Q: What does r2SCAN + Boltzmann transport with a constant mean free path give for Ca3Pd2 in R-3 (after r2SCAN structural relaxation) (remark: this method missed its lab check; the bands' parts of the mean Hall coefficient nearly cancel, so unequal scattering could change even its sign)?
A: The nH(295 K) from the magnitude of the mean Hall coefficient is 15.6 ×10²² cm⁻³ and the 295 K Hall mobility per nm of MFP is 0.128 cm² V⁻¹ s⁻¹.

Q: What does LAK + Boltzmann transport with a constant mean free path give for BaPtSi in P2_13 (after r2SCAN structural relaxation) (remark: the same calculation in r2SCAN missed its lab check)?
A: The nH(295 K) from the magnitude of the mean Hall coefficient is 0.462 ×10²² cm⁻³ and the 295 K Hall mobility per nm of MFP is 3.15 cm² V⁻¹ s⁻¹.

Task: estimate the HSE06 + Boltzmann transport with a constant mean free path result for CaAuBi in F-43m (r2SCAN structure) (remark: the same calculation in r2SCAN missed its lab check; without dispersion, so weakly bound layers or chains may lie too far apart; its Fermi surface is small, so slight doping could change this greatly).
Answer: nH(295 K) from the magnitude of the mean Hall coefficient 0.0337 ×10²² cm⁻³ and 295 K Hall mobility per nm of MFP 10.1 cm² V⁻¹ s⁻¹

Task: estimate the r2SCAN + Boltzmann transport with a constant mean free path result for Nb5Cu4Si4 in I4/m (after r2SCAN structural relaxation) (remark: this method missed its lab check; the bands' parts of the mean Hall coefficient nearly cancel, so unequal scattering could change even its sign).
Answer: nH(295 K) from the magnitude of the mean Hall coefficient 5.41 ×10²² cm⁻³ and 295 K Hall mobility per nm of MFP 0.408 cm² V⁻¹ s⁻¹

Q: What does LAK + Boltzmann transport with a constant mean free path give for CaCoSi in P4/nmm (r2SCAN structure) (remark: the same calculation in r2SCAN missed its lab check; without dispersion, so weakly bound layers or chains may lie too far apart)?
A: The nH(295 K) from the magnitude of the mean Hall coefficient is 1.84 ×10²² cm⁻³ and the 295 K Hall mobility per nm of MFP is 2.03 cm² V⁻¹ s⁻¹.

Task: estimate the r2SCAN+SOC + Boltzmann transport with a constant mean free path result for SrCu2Ge2 in I4/mmm (after r2SCAN structural relaxation) (remark: the same calculation in r2SCAN missed its lab check).
Answer: nH(295 K) from the magnitude of the mean Hall coefficient 9.91 ×10²² cm⁻³ and 295 K Hall mobility per nm of MFP 0.484 cm² V⁻¹ s⁻¹

Q: What does r2SCAN+SOC + Boltzmann transport with a constant mean free path give for parkerite-type Ni3Bi2S2 (r2SCAN-relaxed structure, c < b < a) (remark: the same calculation in r2SCAN missed its lab check)?
A: The nH(295 K) from the magnitude of the mean Hall coefficient is 5.89 ×10²² cm⁻³ and the 295 K Hall mobility per nm of MFP is 0.443 cm² V⁻¹ s⁻¹.

Task: estimate the LAK + Boltzmann transport with a constant mean free path result for Chevrel-phase TlMo6S8 (after r2SCAN structural relaxation) (remark: the same calculation in r2SCAN missed its lab check).
Answer: nH(295 K) from the magnitude of the mean Hall coefficient 0.862 ×10²² cm⁻³ and 295 K Hall mobility per nm of MFP 1.82 cm² V⁻¹ s⁻¹

Q: What does PBEsol + Boltzmann transport with a constant mean free path give for LuNiGe in Pnma (r2SCAN structure, axes b < a < c) (remark: the same calculation in r2SCAN missed its lab check; so anisotropic that a polycrystal's value can lie far from the mean)?
A: The nH(295 K) from the magnitude of the mean Hall coefficient is 2.62 ×10²² cm⁻³ and the 295 K Hall mobility per nm of MFP is 1.49 cm² V⁻¹ s⁻¹.

Q: What does LAK + Boltzmann transport with a constant mean free path give for Pd3TlH in Pm-3m (after r2SCAN structural relaxation) (remark: the same calculation in r2SCAN missed its lab check; the mean Hall coefficient's sign depends on the scattering that is assumed)?
A: The nH(295 K) from the magnitude of the mean Hall coefficient is 5.21 ×10²² cm⁻³ and the 295 K Hall mobility per nm of MFP is 0.240 cm² V⁻¹ s⁻¹.

Task: estimate the r2SCAN + Boltzmann transport with a constant mean free path result for Ca2Ag7 in Cmcm (r2SCAN-optimized geometry with lattice parameters b < a < c) (remark: this method missed its lab check).
Answer: nH(295 K) from the magnitude of the mean Hall coefficient 1.66 ×10²² cm⁻³ and 295 K Hall mobility per nm of MFP 2.26 cm² V⁻¹ s⁻¹

Task: estimate the HSE06 + Boltzmann transport with a constant mean free path result for half-Heusler HfRuSb (after r2SCAN structural relaxation) (remark: the same calculation in r2SCAN missed its lab check).
Answer: nH(295 K) from the magnitude of the mean Hall coefficient 2.94 ×10²² cm⁻³ and 295 K Hall mobility per nm of MFP 1.98 cm² V⁻¹ s⁻¹

Task: estimate the HSE06 + Boltzmann transport with a constant mean free path result for tetragonal Ni12P5 (after r2SCAN structural relaxation) (remark: the same calculation in r2SCAN missed its lab check).
Answer: nH(295 K) from the magnitude of the mean Hall coefficient 31.1 ×10²² cm⁻³ and 295 K Hall mobility per nm of MFP 0.121 cm² V⁻¹ s⁻¹

Task: estimate the r2SCAN+SOC + Boltzmann transport with a constant mean free path result for SrCdGe in Pnma (r2SCAN-optimized geometry with lattice parameters b < a < c) (remark: the same calculation in r2SCAN missed its lab check; its Fermi surface is small, so slight doping could change this greatly; the mean Hall coefficient's sign depends on the scattering that is assumed).
Answer: nH(295 K) from the magnitude of the mean Hall coefficient 0.146 ×10²² cm⁻³ and 295 K Hall mobility per nm of MFP 2.55 cm² V⁻¹ s⁻¹

Task: estimate the PBEsol + Boltzmann transport with a constant mean free path result for Ba3CrN3 in P6_3/m (after r2SCAN structural relaxation) (remark: the same calculation in r2SCAN missed its lab check; the structure isn't fully relaxed; so anisotropic that a polycrystal's value can lie far from the mean; numerically unsure, as it hardly conducts in one direction).
Answer: nH(295 K) from the magnitude of the mean Hall coefficient 0.0386 ×10²² cm⁻³

Task: estimate the PBEsol + Boltzmann transport with a constant mean free path result for HfRe2 in P6_3/mmc (after r2SCAN structural relaxation) (remark: the same calculation in r2SCAN missed its lab check).
Answer: nH(295 K) from the magnitude of the mean Hall coefficient 7.65 ×10²² cm⁻³ and 295 K Hall mobility per nm of MFP 0.678 cm² V⁻¹ s⁻¹

Task: estimate the HSE06 + Boltzmann transport with a constant mean free path result for Ba3Ge5 in Cmcm (r2SCAN-optimized geometry with lattice parameters b < a < c) (remark: the same calculation in r2SCAN missed its lab check).
Answer: nH(295 K) from the magnitude of the mean Hall coefficient 3.06 ×10²² cm⁻³ and 295 K Hall mobility per nm of MFP 0.557 cm² V⁻¹ s⁻¹

Q: What does r2SCAN + Boltzmann transport with a constant mean free path give for RhHg2 in P4/mmm (after r2SCAN structural relaxation) (remark: this method missed its lab check)?
A: The nH(295 K) from the magnitude of the mean Hall coefficient is 3.76 ×10²² cm⁻³ and the 295 K Hall mobility per nm of MFP is 1.06 cm² V⁻¹ s⁻¹.

Task: estimate the PBEsol + Boltzmann transport with a constant mean free path result for C14 Laves phase CsNa2 in P63/mmc (r2SCAN structure) (remark: the same calculation in r2SCAN missed its lab check).
Answer: nH(295 K) from the magnitude of the mean Hall coefficient 0.800 ×10²² cm⁻³ and 295 K Hall mobility per nm of MFP 2.20 cm² V⁻¹ s⁻¹

Task: estimate the HSE06 + Boltzmann transport with a constant mean free path result for LaNiSn2 in Cmcm (r2SCAN structure, axes a < c < b) (remark: the same calculation in r2SCAN missed its lab check).
Answer: nH(295 K) from the magnitude of the mean Hall coefficient 1.86 ×10²² cm⁻³ and 295 K Hall mobility per nm of MFP 1.87 cm² V⁻¹ s⁻¹

Task: estimate the r2SCAN+SOC + Boltzmann transport with a constant mean free path result for Sr2Pd3P3 in Immm (r²SCAN geometry, a < b < c setting) (remark: the same calculation in r2SCAN missed its lab check; so anisotropic that a polycrystal's value can lie far from the mean).
Answer: nH(295 K) from the magnitude of the mean Hall coefficient 1.23 ×10²² cm⁻³ and 295 K Hall mobility per nm of MFP 1.79 cm² V⁻¹ s⁻¹

Q: What does r2SCAN+SOC + Boltzmann transport with a constant mean free path give for YVB4 in Pbam (r²SCAN geometry, c < a < b setting) (remark: the same calculation in r2SCAN missed its lab check; so anisotropic that a polycrystal's value can lie far from the mean)?
A: The nH(295 K) from the magnitude of the mean Hall coefficient is 0.660 ×10²² cm⁻³ and the 295 K Hall mobility per nm of MFP is 2.18 cm² V⁻¹ s⁻¹.

Task: estimate the LAK + Boltzmann transport with a constant mean free path result for Lu3Ni6Si2 in Im-3m (after r2SCAN structural relaxation) (remark: the same calculation in r2SCAN missed its lab check).
Answer: nH(295 K) from the magnitude of the mean Hall coefficient 0.318 ×10²² cm⁻³ and 295 K Hall mobility per nm of MFP 3.31 cm² V⁻¹ s⁻¹

Q: What does r2SCAN + Boltzmann transport with a constant mean free path give for SrIn3 in P63/mmc (r2SCAN structure) (remark: this method missed its lab check)?
A: The nH(295 K) from the magnitude of the mean Hall coefficient is 1.62 ×10²² cm⁻³ and the 295 K Hall mobility per nm of MFP is 2.79 cm² V⁻¹ s⁻¹.